Crystal, Symmetry, Theory, Result
Fe-Co-Ni compound Fe₃Co₃Ni₂, Immm, r2SCAN, interband ε2 at 0.5 eV 24; interband ε2 at 0.75 eV 20; interband ε2 at 1 eV 28; interband ε2 at 1.25 eV 31; interband ε2 at 1.5 eV 25; interband ε2 at 2 eV 20
scandium zirconium tin carbide (ScZr₂SnC), P4/mmm, r2SCAN, principal component of the electric field gradient at the scandium site -9.84 ×10²¹ V/m²; Sc-site field-gradient asymmetry parameter 0.00; absolute value of eQV_zz/h at the scandium nucleus 52.3 MHz; highest ν_NQR(Sc) 11.2 MHz; principal component of the electric field gradient at the zirconium site -25.5 ×10²¹ V/m²; Zr-site field-gradient asymmetry parameter 0.21